First-principles data

At the r²SCAN shifted to the HSE06 gap level, monoclinic LaBiO4 (No. 15) shows a calculated absorption onset relative to the band gap of 0.16 eV, an energy at which direct absorption first reaches 10 per micrometre of 3.22 eV, a direct absorption coefficient at 589 nm of 0.00 per μm and a photovoltaic efficiency limit of a 0.5 μm film from direct optical transitions of 10.1 %.
At the r²SCAN+U level, tetragonal CoMnTeO6 (No. 102) shows a Curie temp. of 124 K, a magnetic transition temperature (MFA) of 162 K, a T_CW of 158 K, a bandwidth of spin-wave excitations of 51 meV, a spin-wave stiffness of 70 meV Å² and an exchange constant A of 1.8 pJ/m.